At the r²SCAN+rVV10, without spin-orbit coupling, at 300 K level, BiScS3 (space group No. 161) shows an electron density-of-states effective mass of 4.37 m_0 and a DOS effective mass m_d* for holes of 3.70 m_0.
According to r²SCAN+rVV10, wurtz-stannite Li2CdGeO4 has an electron density-of-states effective mass of 0.36 m_0, a DOS effective mass m_d* for holes of 6.43 m_0, a minimum energy separation to the next conduction band for states near the CBM of 2.73 eV, a smallest principal value of the conduction-band effective mass tensor of 0.33 m_0, a heaviest principal electron mass of 0.40 m_0 and an abs(E_c↑ − E_c↓) of 0.00 eV.
At the r2SCAN meta-GGA level, AgAlS2 (silver thioaluminate) (space group No. 156) shows an electron density-of-states effective mass of 0.30 m_0, a DOS effective mass m_d* for holes of 3.64 m_0, a minimum energy separation to the next conduction band for states near the CBM of 2.93 eV, a smallest principal value of the conduction-band effective mass tensor of 0.19 m_0, a heaviest principal electron mass of 0.33 m_0 and an abs(E_c↑ − E_c↓) of 0.00 eV.
According to r2SCAN meta-GGA, CaB2C6 (space group No. 38) has an electron density-of-states effective mass of 1.21 m_0, a DOS effective mass m_d* for holes of 0.50 m_0, a minimum energy separation to the next conduction band for states near the CBM of 0.51 eV, a smallest principal value of the conduction-band effective mass tensor of 0.15 m_0, a heaviest principal electron mass of 2.93 m_0 and an abs(E_c↑ − E_c↓) of 0.00 eV.
According to r2SCAN meta-GGA, chalcopyrite CuBSe2 has an electron density-of-states effective mass of 0.46 m_0, a DOS effective mass m_d* for holes of 0.56 m_0, a minimum energy separation to the next conduction band for states near the CBM of 0.57 eV, a smallest principal value of the conduction-band effective mass tensor of 0.37 m_0, a heaviest principal electron mass of 0.74 m_0 and an abs(E_c↑ − E_c↓) of 0.00 eV.
According to r2SCAN meta-GGA, AgBiSCl2 (space group No. 63) has an electron density-of-states effective mass of 0.61 m_0, a DOS effective mass m_d* for holes of 1.37 m_0, a r2SCAN-calculated average m_h* of 1.09 m_0, a minimum energy separation to the next conduction band for states near the CBM of 0.65 eV, a smallest principal value of the conduction-band effective mass tensor of 0.21 m_0 and a heaviest principal electron mass of 2.68 m_0.
At the r²SCAN+rVV10 level, hafnon (hafnium(IV) silicate) shows an electron density-of-states effective mass of 10.38 m_0, a DOS effective mass m_d* for holes of 3.33 m_0, a minimum energy separation to the next conduction band for states near the CBM of 0.00 eV, a smallest principal value of the conduction-band effective mass tensor of 1.61 m_0, a heaviest principal electron mass of 18.28 m_0 and an abs(E_c↑ − E_c↓) of 0.00 eV.
According to r²SCAN+rVV10, rock salt magnesium monosulfide (space group No. 225) has an electron density-of-states effective mass of 0.77 m_0, a DOS effective mass m_d* for holes of 3.55 m_0, a minimum energy separation to the next conduction band for states near the CBM of 1.32 eV, a smallest principal value of the conduction-band effective mass tensor of 0.36 m_0, a heaviest principal electron mass of 0.36 m_0 and an abs(E_c↑ − E_c↓) of 0.00 eV.
According to r²SCAN+rVV10, BeP2 (beryllium diphosphide) (space group No. 15) has an electron density-of-states effective mass of 1.30 m_0, a DOS effective mass m_d* for holes of 0.92 m_0, a minimum energy separation to the next conduction band for states near the CBM of 0.06 eV, a smallest principal value of the conduction-band effective mass tensor of 0.39 m_0, a heaviest principal electron mass of 0.57 m_0 and an abs(E_c↑ − E_c↓) of 0.00 eV.
At the r²SCAN+rVV10, without spin-orbit coupling, at 300 K level, SrCeN2 (space group No. 166) shows an electron density-of-states effective mass of 9.88 m_0 and a DOS effective mass m_d* for holes of 3.38 m_0.
At the r²SCAN+rVV10 level, Mg4VO5 (space group I4/m) shows an electron density-of-states effective mass of 0.38 m_0, a DOS effective mass m_d* for holes of 26.25 m_0, a minimum energy separation to the next conduction band for states near the CBM of 0.93 eV, a smallest principal value of the conduction-band effective mass tensor of 0.37 m_0, a heaviest principal electron mass of 0.43 m_0 and an abs(E_c↑ − E_c↓) of 0.00 eV.
According to r2SCAN meta-GGA, ordered Ge0.5Si0.5S2 (space group No. 82) has an electron density-of-states effective mass of 1.11 m_0, a DOS effective mass m_d* for holes of 3.72 m_0, a minimum energy separation to the next conduction band for states near the CBM of 1.08 eV, a smallest principal value of the conduction-band effective mass tensor of 0.61 m_0, a heaviest principal electron mass of 1.57 m_0 and an abs(E_c↑ − E_c↓) of 0.00 eV.